{"formula": "SnNb3Ti5O", "sg": "No. 20", "xc": "PBEsol", "volume [A^3/atom]": 16}
{"formula": "EuAg7TiV7O8F32", "sg": "P1", "xc": "r2SCAN", "volume [A^3/atom]": 13}